Computed values

At the r²SCAN level, ThRu2Si2 (No. 139) shows a field gradient Vzz (Th) of -35.1 ×10²¹ V/m², a field gradient's asymmetry (Th) of 0.00, a quadrupole coupling size (Th) of 2643 MHz, a highest NQR line (Th) of 793 MHz, a field gradient Vzz (Ru) of 2.45 ×10²¹ V/m² and a field gradient's asymmetry (Ru) of 0.00.